{"compound": "clean Co(0001) single-crystal surface", "system": "ordered monolayer of the carboxylic acid C12H25NO2 (R-COOH → RCOO* + ½ H2, R = 11-aminoundecyl)", "method": "BEEF-vdW on rev-vdW-DF2 geometries", "remark": "this kind of calculation missed its lab check", "packing density with the lowest energy per molecule (out of 3.81, 4.76 and 5.44) [molecules/nm²]": 3.81}
{"compound": "Si(OEt)4 adsorbed on bare GaN(10-10)", "system": "undissociated, 0.55 molecules/nm²", "method": "HSE06-D3//r2SCAN+rVV10", "remark": "not checked against measurements; partly dissociated, with a bond stretched by over 18%", "adsorption energy (negative if bound) [eV]": -3.79}
{"compound": "gaseous PMe2(NiPr2)", "system": "name: (diisopropylamino)dimethylphosphine", "method": "G0W0@ωB97X-D3(BJ)//ωB97X-D3(BJ)", "binding energy of occupied level 13 (counted from the highest, with levels of like energy grouped) [eV]": 15.7, "binding energy of occupied level 14 (counted from the highest, with levels of like energy grouped) [eV]": 16.3, "binding energy of occupied level 15 (counted from the highest, with levels of like energy grouped) [eV]": 17.1, "binding energy of occupied level 16 (counted from the highest, with levels of like energy grouped) [eV]": 19.2, "binding energy of occupied level 17 (counted from the highest, with levels of like energy grouped) [eV]": 19.8}
{"compound": "amorphous Si3N4 with 4.3 NH2/nm² and 4.3 NH/nm²", "system": "band of the symmetric N-H stretch of NH2 bonded to Si (2 modes per cell) at the reacting site before the step N-H* + SiMe3(NMe2) → N-SiMe3* + HNMe2, simulation cell of 1.2 nm²", "method": "rev-vdW-DF2", "remark": "such values missed their lab check in r2SCAN+rVV10; one small patch, and a learned potential made the glass", "harmonic wavenumber (intensity-weighted mean) [cm-1]": 3384}
{"compound": "layered hexagonal (held flat) GaN with Sr on 12.5% of the cation sites and Zr on 12.5% of the cation sites", "system": "stress-free, one quasi-random Ga36Sr6Zr6N48 cell", "method": "GGA-PBEsol", "remark": "not checked against measurements", "lattice constant a [Å]": 3.485, "lattice constant c [Å]": 4.765}
{"compound": "*CH3NC(CH3)O + *O → *CH3C(O)NCH2 + *OH on Ni(111)", "method": "RPBE//rev-vdW-DF2", "remark": "not checked against measurements", "reaction energy (each species adsorbed separately) [eV]": 0.47}
{"compound": "aqueous-phase Si–N bond scission via acidic hydrolysis with H3O⁺ at the Si(NH2)2-NH site of a Si(NH2)2NH(SiH2NH)3 ring cluster representing silicon nitride", "system": "associative pathway, 3 additional explicit waters, etchant concentration 1 mol/L", "method": "r2SCAN-D4/SMD//B3LYP-D4", "remark": "this method missed its lab check", "Gibbs energy of the third intermediate relative to the separated reactants (adduct, 25 °C) [kJ/mol]": -41.7, "Gibbs energy of the fourth intermediate relative to the separated reactants (adduct, 25 °C) [kJ/mol]": -40.9, "Gibbs energy of the fourth transition state relative to the separated reactants (Si-N breaks, 25 °C) [kJ/mol]": -27.6, "Gibbs energy of the product complex relative to the separated reactants (25 °C) [kJ/mol]": -110.0}
{"compound": "reaction Ru(dmbd)(CO)3* → Ru(CH3C(CH2)C(CH2)CH2)(CO)3* + H* on Al-terminated RuAl(100) precovered with 6.2 CH3 per nm²", "system": "1.61 nm² cell, dmbd: 2,3-dimethylbutadiene", "method": "r2SCAN+rVV10//rev-vdW-DF2", "remark": "the same calculation in rev-vdW-DF2 missed its lab check on clean surfaces' barriers; the barrier may be too high, as the path starts above the reactants' lowest state; it binds differently on the clean surface", "energy of the transition state less that on the clean surface, both relative to the gas [eV]": 1.63}